Computed values

amorphous GeO2, one Ar atom, at one cell's lowest site, centred 2.97 Å from the nearest atom of the undisturbed glass, closest contact Ar to O 3.08 Å, at rest by r²SCAN+rVV10 (remark: a learned potential made the glass) -> Ar Bader charge 0.00 e, largest single-atom displacement of the glass network 0.11 Å, strain energy of the glass network 0.01 eV
Σ9 asymmetric tilt boundary about [1-10] in bcc Ta, with boundary planes (552) and (-1-12) by RPBE (remark: the same calculation in r2SCAN missed its lab check; may depend on the cell's size) -> grain boundary energy 1.229 J/m²
first transition state in the aqueous cleavage of the Si-O bond of Si(OSiH3)2(O⁻)-OSiH3 (a cluster model of SiO2 in an alkali) by water (helped by H3PO4), 3 further explicit waters, etchant at 1 mol/L, associative path; at this point: Si-O forms by B3LYP-D4/C-PCM -> Si–O_LG distance (LG: leaving group) 1.682 Å, absolute value of the imaginary frequency 101 1/cm, interatomic distance r(Si-O) for the developing bond 2.288 Å, attack angle relative to the bond to the leaving group 176 deg
wurtzite aluminum nitride, C incorporated on the N sublattice adjacent to O incorporated on the N sublattice (C_N–O_N), charge -1, spin 1/2, about Cs symmetry, nucleus: Al with 4 N at 1.86 to 1.91 Å, 3.11 Å from the atom with the most spin, mean of 2 alike by DFT-HSE06 (remark: this charge is never the stable one; the isotropic part lacks core polarization) -> smallest-magnitude principal value of the ²⁷Al hyperfine tensor 26.0 MHz, intermediate-magnitude principal value of the ²⁷Al hyperfine tensor 26.2 MHz, largest-magnitude principal value of the ²⁷Al hyperfine tensor 30.9 MHz
α-cristobalite SiO2(101) with 4.9 single silanols per nm², C atom (in C7H9O3Ru; bonded to 3 C and Ru) of the adsorbed product of the step O-Ru(EtCp)* + O3 → O-Ru(EtCpO3)* (earlier: Ru(EtCp)(dmpd) binds at O-H and loses dmpd as Hdmpd; dmpd = 2,4-dimethylpentadienyl), coverage 0.61 per nm² by r²SCAN ΔSCF on r²SCAN+rVV10 geometries (remark: not checked against measurements; the product may have lower forms) -> core-level C 1s binding-energy shift (relative to C bonded to 3 C and Ru in gaseous Ru(EtCp)(dmpd), 1.42, 1.43, 1.50 and 2.23 Å from its heavy neighbours) 0.05 eV, initial-state part of the C 1s shift (relative to C bonded to 3 C and Ru in gaseous Ru(EtCp)(dmpd), 1.42, 1.43, 1.50 and 2.23 Å from its heavy neighbours) 0.62 eV, final-state (screening) part of the C 1s shift (relative to C bonded to 3 C and Ru in gaseous Ru(EtCp)(dmpd), 1.42, 1.43, 1.50 and 2.23 Å from its heavy neighbours) -0.57 eV
amorphous In-Zn oxide (In:Zn = 1:3), Zn atom (bonded to 4 O; 2.36 Å from the defect) at interstitial H (charge +1; as a hydroxyl; nearest metals Zn at 2.4 Å, Zn at 2.5 Å, In at 2.6 Å, In at 2.9 Å and Zn at 2.9 Å) by HSE06 on r²SCAN geometries (remark: such values missed their lab check; a learned potential made the glass; includes a lasting rearrangement of the glass) -> C_Q (e²qQ/h) of ⁶⁷Zn 25.8 MHz
fluorinated (-111) surface of monoclinic HfO2 with 18.3 F atoms per nm², C atom (bonded to 4 C) of intact adsorbed dicobalt hexacarbonyl tert-butylacetylene, adsorbed at an areal density of 0.76/nm² by r²SCAN on r²SCAN+rVV10 geometries (remark: the surface is metastable, as it has a lower form; a bond of the surface opens; less sure, as electrons probably drifted into a level that the hole pulls down) -> Bader charge of C with the core hole (hole charge included) -0.99 e, Bader electrons gained by the adsorbate upon core-hole creation (overestimates the charge transfer) 0.04
bixbyite indium(III) oxide [Ia-3], Br incorporated on the O sublattice (Br_O), N↑ − N↓ equivalent to 1 μB at q = +2 and 0 μB at q = +1 by HSE06 + one-dimensional multiphonon theory (remark: other routes probably dominate; such values missed their lab check badly, and real capture can be far faster) -> direct multiphonon-emission cross section for conduction-band electron capture at 300 K, q = +2 1.2e-16 cm², direct multiphonon-emission cross section for conduction-band electron capture at 150 K, q = +2 2e-17 cm², direct multiphonon-emission cross section for conduction-band electron capture at 450 K, q = +2 3.4e-16 cm², electron capture coefficient Cn at 300 K by direct multiphonon capture, initial charge state +2 3.1e-09 cm³/s, apparent activation energy for thermally activated electron capture, from σn(T) near 300 K, capture at charge +2 0.07 eV
B4 zinc(II) oxide, Ag incorporated on the Zn sublattice (Ag_Zn), energetically preferred configuration in each charge state by HSEsol (remark: not checked against measurements) -> V_rel (q = -1, EF = VBM) 6.8 Å³, Ω_rel for q = -1 with EF at the conduction-band minimum 4.4 Å³, dE_f/dε_∥ ((001) biaxial strain, tension positive, charge state -1, EF = E_VBM) -54 meV/%, linear coefficient of E_f(ε) for uniaxial stress in the [100] direction, ε > 0 in tension, charge state -1, εF at the VBM -15 meV/%
dimer-reconstructed Si(100)-(2×1) surface with each dimer atom capped by one F, etch step Br(g) → Br (on its neighbour Si), with the surface's Si-Si parted (the first reaction of Br• near the Si-Si dimer bond of (*Si)2(*SiF)SiF), 1.18 nm² supercell by HSE06-D3(BJ)//r²SCAN+rVV10 (remark: this method missed its lab check on barriers; a barrierless path may exist; a lower path may exist; another bond may react more easily; its electronic state is in doubt; other bonds change too; semilocal DFT tends to lower or remove radicals' barriers; the etchant has already bound at the start; the path was followed in a higher electronic state; the saddle covers only part of the step; the saddle may be that of another motion) -> reverse reaction barrier 0.54 eV
monoclinic zirconium dioxide, Se incorporated on the O sublattice (Se_O), O site surrounded by 4 Zr atoms averaging 2.21 Å away, m_tot(q = +4) = 0 μB, m_tot(q = +3) = 1 μB, q = +3 not in its ground-state configuration by DD-r²SCAN (remark: it has rearranged away from the named sites; one charge is never the lowest (negative U); such values missed their lab check) -> spectral width of the emission at T = 0 K (e⁻ capture, initial q = +4) 0.55 eV
a-In–Ga–Zn–O with cation ratio In:Ga:Zn = 3:2:1, O atom (bonded to 2 In and 1 Ga; to 2 In and 2 Ga without the defect; 3.62 Å from the defect) at interstitial H (charge -1; as a hydroxyl; nearest metals Ga at 2.3 Å, Zn at 2.6 Å, In at 2.7 Å, Ga at 2.7 Å and Ga at 3.0 Å) by HSE06 on r²SCAN geometries (remark: such values missed their lab check; a learned potential made the glass; it may ionize in a larger cell; metals trap two of the electrons, and in HSE06 such forms are almost never as stable as charge +1) -> ¹⁷O quadrupole coupling C_Q (eQV_zz/h) 4.00 MHz